Calculated properties

Within transition-state theory on optB88-vdW//r2SCAN+rVV10, dimethylbis(methylcyclopentadienyl)hafnium adsorbed on methylated amorphous SiO2 (a model of SiOCH), with 2.8 Si-CH3 and 1.4 OH per nm² (1.45 nm² cell) (remark: not checked against measurements; one patch of a glass that a learned potential made; the slab may have a lower form) is found to have an Arrhenius activation energy Ea,des for desorption of the intact molecule, T = 250 °C of 0.90 eV, a log10 of the first-order rate constant for molecular desorption in s⁻¹ at 150 °C of 6.9, a log10 of the first-order rate constant for molecular desorption in s⁻¹ at 250 °C of 9.0, a log10 of the first-order rate constant for molecular desorption in s⁻¹ at 350 °C of 10.4 and a log10 of the first-order rate constant for molecular desorption in s⁻¹ at 450 °C of 11.3. Within transition-state theory on ωB97M-V//r2SCAN+rVV10, butanoic acid adsorbed on a-HfO2 with an OH site density of 6.7 sites/nm² (1.19 nm² periodic slab model) (remark: not checked against measurements; one patch of a glass that a learned potential made) is found to have an Arrhenius activation energy Ea,des for desorption of the intact molecule, T = 250 °C of 1.54 eV, a log10 of the first-order rate constant for molecular desorption in s⁻¹ at 150 °C of 0.0, a log10 of the first-order rate constant for molecular desorption in s⁻¹ at 250 °C of 3.6, a log10 of the first-order rate constant for molecular desorption in s⁻¹ at 350 °C of 6.0 and a log10 of the first-order rate constant for molecular desorption in s⁻¹ at 450 °C of 7.6. MoO2Cl2 adsorbed on a full inhibitor layer of acetic acid (bound by AcOH + OH* → C2H3O2* + H2O; 3.9 per nm²), less one molecule per cell, on a-Ta2O5 with an OH site density of 4.7 sites/nm² (1.27 nm² periodic slab model) was studied in transition-state theory on ωB97M-V//r2SCAN+rVV10 (remark: not checked against measurements; one patch of a glass that a learned potential made; the slab has a lower form; with estimated vibrations), where its Arrhenius activation energy Ea,des for desorption of the intact molecule, T = 400 °C equals 1.79 eV, its log10 of the first-order rate constant for molecular desorption in s⁻¹ at 250 °C equals 1.6, its log10 of the first-order rate constant for molecular desorption in s⁻¹ at 400 °C equals 5.4 and its log10 of the first-order rate constant for molecular desorption in s⁻¹ at 550 °C equals 7.9. HfI4 adsorbed on a full inhibitor layer of pyridine (bound by pyridine → C5H4N* + ½ H2; 4.7 per nm²), less one molecule per cell, on bare W(110) (1.48 nm² cell) was studied in transition-state theory on r2SCAN+rVV10 (remark: not checked against measurements; it binds more strongly between the inhibitors; with estimated vibrations), where its Arrhenius activation energy Ea,des for desorption of the intact molecule, T = 250 °C equals 1.11 eV, its log10 of the pre-exponential factor for molecular desorption in s⁻¹ at 250 °C equals 18.0, its log10 of the first-order rate constant for molecular desorption in s⁻¹ at 150 °C equals 4.7, its log10 of the first-order rate constant for molecular desorption in s⁻¹ at 250 °C equals 7.2 and its log10 of the first-order rate constant for molecular desorption in s⁻¹ at 350 °C equals 9.0. Within transition-state theory on optB88-vdW//r2SCAN+rVV10, MoO2Br2 adsorbed on a full inhibitor layer of acetylacetone (enol) (bound by Hacac + OH* → C5H7O2* + H2O; 3.6 per nm²), less one molecule per cell, on amorphous Al2O3 with 7.2 OH per nm² (1.11 nm² cell) (remark: not checked against measurements; one patch of a glass that a learned potential made; the slab has a lower form; with estimated vibrations) is found to have an Arrhenius activation energy Ea,des for desorption of the intact molecule, T = 400 °C of 1.03 eV, a log10 of the first-order rate constant for molecular desorption in s⁻¹ at 250 °C of 7.9, a log10 of the first-order rate constant for molecular desorption in s⁻¹ at 400 °C of 10.2 and a log10 of the first-order rate constant for molecular desorption in s⁻¹ at 550 °C of 11.6. MoCl5 adsorbed on a full inhibitor layer of butylphosphonic acid (bound by BuPO3H2 → PC4H10O3* + ½ H2; 5.6 per nm²) on bare TiN(100) (1.78 nm² cell) was studied in transition-state theory on r2SCAN+rVV10 (remark: not checked against measurements; the adsorbed precursor is ionized, so this holds only at about one per cell; with estimated vibrations), where its Arrhenius activation energy Ea,des for desorption of the intact molecule, T = 400 °C equals 1.18 eV, its log10 of the pre-exponential factor for molecular desorption in s⁻¹ at 400 °C equals 16.8, its log10 of the first-order rate constant for molecular desorption in s⁻¹ at 250 °C equals 5.4, its log10 of the first-order rate constant for molecular desorption in s⁻¹ at 400 °C equals 8.0 and its log10 of the first-order rate constant for molecular desorption in s⁻¹ at 550 °C equals 9.6. Within transition-state theory on optB88-vdW//r2SCAN+rVV10, tetrakis(dimethylamido)zirconium adsorbed on a full inhibitor layer of acetic acid (bound by AcOH → C2H3O2* + ½ H2; 6.7 per nm²), less one molecule per cell, on clean Cu(111) (1.48 nm² periodic slab model) (remark: not checked against measurements; with estimated vibrations) is found to have an Arrhenius activation energy Ea,des for desorption of the intact molecule, T = 250 °C of 0.88 eV, a log10 of the first-order rate constant for molecular desorption in s⁻¹ at 150 °C of 8.5, a log10 of the first-order rate constant for molecular desorption in s⁻¹ at 250 °C of 10.5 and a log10 of the first-order rate constant for molecular desorption in s⁻¹ at 350 °C of 11.9. Within transition-state theory on rev-vdW-DF2//r2SCAN+rVV10, (dimethylamino)dimethyl(3,3,3-trifluoropropyl)silane adsorbed on bare Ru(0001) (1.01 nm² cell) (remark: this method missed its lab check on desorption) is found to have an Arrhenius activation energy Ea,des for desorption of the intact molecule, T = 250 °C of 1.20 eV, a log10 of the first-order rate constant for molecular desorption in s⁻¹ at 150 °C of 5.6, a log10 of the first-order rate constant for molecular desorption in s⁻¹ at 250 °C of 8.4, a log10 of the first-order rate constant for molecular desorption in s⁻¹ at 350 °C of 10.2 and a log10 of the first-order rate constant for molecular desorption in s⁻¹ at 450 °C of 11.5. Within transition-state theory on optB88-vdW//r2SCAN+rVV10, benzoic acid adsorbed on clean Mo(110) (1.12 nm² periodic slab model) (remark: not checked against measurements) is found to have an Arrhenius activation energy Ea,des for desorption of the intact molecule, T = 250 °C of 3.59 eV, a log10 of the first-order rate constant for molecular desorption in s⁻¹ at 150 °C of -22.9, a log10 of the first-order rate constant for molecular desorption in s⁻¹ at 250 °C of -14.7, a log10 of the first-order rate constant for molecular desorption in s⁻¹ at 350 °C of -9.1 and a log10 of the first-order rate constant for molecular desorption in s⁻¹ at 450 °C of -5.2. Within transition-state theory on HSE06-D3(BJ)//r2SCAN+rVV10, bis(acetylacetonato)dicarbonylruthenium adsorbed on β-Si3N4(0001) with 6.0 × 10¹⁴ cm⁻² OH and 6.0 × 10¹⁴ cm⁻² NH (1.50 nm² periodic slab model) (remark: not checked against measurements; the slab has a lower form) is found to have an Arrhenius activation energy Ea,des for desorption of the intact molecule, T = 250 °C of 0.84 eV, a log10 of the first-order rate constant for molecular desorption in s⁻¹ at 150 °C of 9.6, a log10 of the first-order rate constant for molecular desorption in s⁻¹ at 250 °C of 11.5 and a log10 of the first-order rate constant for molecular desorption in s⁻¹ at 350 °C of 12.8.